Computed values

Experiment gives TiH2 (I4/mmm) a formation enthalpy of -0.4985 eV/atom (298.15 K). Calculations on tetragonal TiH<sub>2</sub> with r2SCAN+rVV10 yield a ΔH<sub>f</sub> of -0.6 eV/atom.

With DFT-PBE, we obtain for Ba<sub>2</sub>Pt (Pnnm) a ΔH<sub>f</sub> of -0.7 eV/atom.

Calculations on Sc<sub>3</sub>BeBi (Pm-3m) with r2SCAN+rVV10 yield a ΔH<sub>f</sub> of -0.2 eV/atom.

Calculations on Ta6CN2 (P-31m) with DFT-r2SCAN yield a ΔH<sub>f</sub> of -0.9 eV/atom.

Calculations on LaNi<sub>4</sub>In (Cmmm) with DFT-r2SCAN yield a ΔH<sub>f</sub> of -0.3 eV/atom.

Calculations on CuInSnS<sub>4</sub> thiospinel (Imma) with r2SCAN+rVV10 yield a ΔH<sub>f</sub> of -0.6 eV/atom.

Calculations on Pb2(BO3)I (P321) with HSE06+D3 yield a ΔH<sub>f</sub> of -1.6 eV/atom.

Calculations on NdThP<sub>3</sub>Se (P2<sub>1</sub>/m) with DFT-PBEsol yield a ΔH<sub>f</sub> of -1.3 eV/atom.